DFT results

barium zinc tin oxide BaZn3Sn4O12 [Im-3] by HSE06 => calculated smallest valence-to-conduction band separation at the same k-point 2.99 eV, calculated E_gap with SO coupling 2.96 eV, calculated minimum vertical band gap in the presence of SOC 2.99 eV
NaCaTiTaO6 [Pc] by HSE06 => calculated smallest valence-to-conduction band separation at the same k-point 4.11 eV, calculated E_gap with SO coupling 4.04 eV, calculated minimum vertical band gap in the presence of SOC 4.07 eV